Calculated properties

Compound	Space group	Case	Theory	Calculated width of the largest electronic gap close to E<sub>F</sub> [eV]	Calculated energy gap between occupied and unoccupied states [eV]
Ca<sub>2</sub>CdO<sub>3</sub>	P-3m1, trigonal	Cl<sub>O</sub> (next to 3 Ca and 3 Cd), 1 in 12	ωB97X	4.072	0.000